With DFT-r2SCAN, we obtain for triclinic ZnGa₃Al (#2) a stiffness coefficient c44 of 22.0 GPa, a stiffness coefficient c55 of 21.9 GPa, a stiffness coefficient c66 of 24.2 GPa, a stiffness coefficient c14 of 2.6 GPa, a stiffness coefficient c15 of -12.4 GPa and a stiffness coefficient c16 of -10.6 GPa. With r2SCAN+U, we obtain for orthorhombic Cr₂SnTeO₈ (#65) a stiffness coefficient c44 of 106 GPa, a stiffness coefficient c55 of 134 GPa and a stiffness coefficient c66 of 46.8 GPa. Calculations on Pd2MnSn (Fm-3m) with DFT-r2SCAN yield a stiffness coefficient c11 of 156 GPa, a stiffness coefficient c12 of 134 GPa and a stiffness coefficient c44 of 72.5 GPa. Calculations on monoclinic NH₄GaBP₂O₈(OH) (#14) with DFT-r2SCAN yield a stiffness coefficient c11 of 125 GPa, a stiffness coefficient c12 of 26.1 GPa, a stiffness coefficient c13 of 44.9 GPa, a stiffness coefficient c22 of 65.6 GPa, a stiffness coefficient c23 of 35.5 GPa and a stiffness coefficient c33 of 155 GPa. Calculations on AgInGeSe4 (I-4) with r2SCAN+rVV10 yield a stiffness coefficient c11 of 46.4 GPa, a stiffness coefficient c12 of 18.1 GPa, a stiffness coefficient c13 of 30.6 GPa, a stiffness coefficient c33 of 44.3 GPa, a stiffness coefficient c44 of 21.0 GPa and a stiffness coefficient c66 of 13.5 GPa. Calculations on tetragonal Ti₂InGa (#123) with DFT-r2SCAN yield a stiffness coefficient c11 of 210 GPa, a stiffness coefficient c12 of 65.7 GPa, a stiffness coefficient c13 of 76.1 GPa, a stiffness coefficient c33 of 187 GPa, a stiffness coefficient c44 of 93.0 GPa and a stiffness coefficient c66 of 42.1 GPa. Calculations on monoclinic InTi₅S₈ (#12) with DFT-r2SCAN yield a stiffness coefficient c11 of 119 GPa, a stiffness coefficient c12 of 25.7 GPa, a stiffness coefficient c13 of 45.9 GPa, a stiffness coefficient c22 of 138 GPa, a stiffness coefficient c23 of 36.5 GPa and a stiffness coefficient c33 of 103 GPa. With r2SCAN+rVV10, we obtain for C4H4N6S4Zn (P212121) a stiffness coefficient c44 of 12.6 GPa, a stiffness coefficient c55 of 7.2 GPa and a stiffness coefficient c66 of 16.0 GPa. Calculations on triclinic SrY₂Si₃O₁₀ (#2) with DFT-r2SCAN yield a stiffness coefficient c45 of 4.9 GPa, a stiffness coefficient c46 of -9.7 GPa and a stiffness coefficient c56 of -1.4 GPa. With r2SCAN+U+rVV10, we obtain for monoclinic Mn(SO₄)(OH)·2H₂O (#14) a stiffness coefficient c44 of 25.9 GPa, a stiffness coefficient c55 of 23.9 GPa, a stiffness coefficient c66 of 41.0 GPa, a stiffness coefficient c15 of 12.0 GPa, a stiffness coefficient c25 of 4.1 GPa and a stiffness coefficient c35 of 7.0 GPa. Calculations on tetragonal Fe₆CoIr (#123) with DFT-r2SCAN yield a stiffness coefficient c11 of 361 GPa, a stiffness coefficient c12 of 106 GPa, a stiffness coefficient c13 of 163 GPa, a stiffness coefficient c33 of 309 GPa, a stiffness coefficient c44 of 124 GPa and a stiffness coefficient c66 of 69.1 GPa. With DFT-r2SCAN, we obtain for Cr2Mn21C6 (P1) a stiffness coefficient c44 of 96.8 GPa, a stiffness coefficient c55 of 93.3 GPa, a stiffness coefficient c66 of 109 GPa, a stiffness coefficient c14 of 1.8 GPa, a stiffness coefficient c15 of 2.6 GPa and a stiffness coefficient c16 of 3.8 GPa.